Computed values

Within RPBE//r2SCAN+rVV10, the etch step (*N)3Si(NH2) + HF(g) + NH3(g) → (*N)2SiF(NH2) + *NH + NH3(g) (HF breaking the Si-N back bond, with NH3 as the proton's relay) on amorphous Si3N4 functionalized with NH2 (4.3/nm²) and NH (4.3/nm²) (Si site, reactant r(Si-N) = 1.72, 1.75, 1.77, 1.77 Å, rupture of the 1.77 Å bond, A_cell = 1.16 nm²) (remark: r2SCAN+rVV10 missed its lab check on barriers; a higher saddle may lie on the way; its edge-sharing tetrahedra may be unusually reactive; one patch of a glass that a learned potential made; one site of one small amorphous model; the barrier may be largely the molecule's release from another site; the surface is metastable, as it has a lower form) is found to have a ΔE‡ relative to the adsorbed reactants of 2.17 eV.
Within r2SCAN+rVV10, free-standing wz-ZnO(0001) (bulk space group P6_3mc, thickness of 6 cation layers) (2×2 supercell, 3 NH2⁻ adsorbed on the positive surface and as many H⁺ on the negative surface per 36 Å² cell) (remark: not checked against measurements; the relaxation didn't fully converge; unsure, as the film's gap is nearly or fully closed in r2SCAN+rVV10; includes the effect of the field from its faces' net charge; the bare film is only metastable) is found to have a reaction energy relative to the bare film per pair of charges added to the surfaces, with uptake of NH3 (negative if favorable) of -1.278 eV.
The band of the bend of OH bonded to Ga and In (the lower in wavenumber of 2 such; one mode per cell) at the reacting site after the step O-H* + O-MoO2Cl* → (O)2MoO2* + HCl (earlier: MoO2Cl2 binds at O-H and loses Cl as HCl) on a-InGaZnO4 terminated by OH at an areal density of 6.9 nm⁻² (cell area 1.2 nm²) was studied in r2SCAN+rVV10 (remark: not checked against measurements; one small patch, and a learned potential made the glass; the product may have lower forms), where its infrared intensity per cell for polarization perpendicular to the surface equals 3.4 km/mol.
Dissolved Pt in Ta2N (P-31m) (rich limits set by the pure elements or spontaneous vacancies, ignoring other compounds) was studied in optB86b-vdW on r2SCAN geometries (remark: not checked against measurements), where its equilibrium E_a for interstitial diffusion from the ground-state site, Ta-rich equals 4.80 eV and its equilibrium E_a for interstitial diffusion from the ground-state site, N-rich equals 6.35 eV.
chlorine-doped rutile GeO2 (P42/mnm), 3.12% O-site substitution, 2.2×10²¹ cm⁻³ (neutral dopants on a regular lattice, r2SCAN cell of the dopant-free crystal, SOC off) was studied in r2SCAN (remark: not checked against measurements), where its free electrons per dopant equals 1.
An O atom (bonded to 1 In and 2 Ga at 1.88 to 2.21 Å) in amorphous In-Ga-Zn oxide (In:Ga:Zn = 2:3:1) (defect-free, quenched sample 6) was studied in HSE06 on r2SCAN geometries (remark: such values missed their lab check; a learned potential made the glass), where its nuclear quadrupole coupling constant C_Q of ¹⁷O equals 4.71 MHz.
titanium diffusion along the CSL heterointerface of Cu(111) and β-phase Si3N4(0001) (9:1 coincidence cell, rotation angle 0°, Si3N4 strained by -0.3% and -0.3%) was studied in RPBE (remark: the same calculation in r2SCAN missed its lab check; an idealized interface; may depend on the cell's width), where its activation energy in the easiest direction minus the bulk value equals -0.33 eV and its activation energy in the easiest direction minus the bulk value, plus the segregation energy equals -1.21 eV.
Within ωB97M-V//r2SCAN+rVV10, the reaction O-H* + ZrCp(NMe2)3 → O-Zr(C5H5)(NMe2)2* + HNMe2 (first ligand exchange) on hydroxylated alpha-Al2O3(0001) with 5.1 singly coordinated (terminal) OH and 5.1 bridging OH per nm² (1.37 nm² surface cell) (remark: not checked against measurements; other bonds change too) is found to have a reaction energy ΔE, separated reactants → separated products of -1.43 eV, an energy of the adsorbed products relative to the separated reactants, before desorption of -2.31 eV and a product desorption energy of 0.88 eV.
Within r2SCAN molecular dynamics, the recoil ejection of Ga from the surface of GaN(0001) with an F to top-Ga ratio of 3:4 (outward normal kick of 15.05 eV, Ga site with 3 Ga-N and 2 Ga-F bonds to the surface, 1.78 Å down from the uppermost atom, 1.05 nm² surface cell at 0 K, one trajectory) is found to have a restoring force on Ga at 71.83 fs of 1.73 eV/Å, a restoring force on Ga at 82.99 fs of 1.95 eV/Å, a restoring force on Ga at 97.5 fs of 1.55 eV/Å, a restoring force on Ga at 113.29 fs of 0.57 eV/Å and a restoring force on Ga at 126.86 fs of 0.51 eV/Å.
free-standing wz-AlN(0001) (bulk space group P6_3mc, thickness of 7 cation layers) (2×2 supercell, 3 × (OH⁻ on the +P face, H⁺ on the −P face), 1 Sc_Al per 33 Å² cell in the outermost −P cation layer) was studied in r2SCAN on r2SCAN+rVV10 geometries (remark: the same calculation in r2SCAN+rVV10 missed its lab check), where its E_seg relative to the middle of the film (negative means favorable) equals 0.123 eV per Sc.
the reaction SiHCl3* → SiCl3* + H* on Ni-terminated δ-Ni2Si(100) (axes b < a < c) precovered with 13.4 Si per nm² (1.05 nm² cell) was studied in r2SCAN+rVV10//rev-vdW-DF2 (remark: the same calculation in rev-vdW-DF2 missed its lab check on clean surfaces' barriers; the surface itself rearranges), where its E_a from the adsorbed reactant equals 0.52 eV, its transition-state energy relative to the separately adsorbed products equals 2.32 eV and its apparent activation energy relative to the gas-phase reactant equals 0.04 eV.
Within PBEsol, a single In adatom on Rh(100) (remark: the same calculation in r2SCAN+rVV10 missed its lab check on barriers) is found to have an adatom migration barrier for hopping in the most favourable direction of 0.552 eV.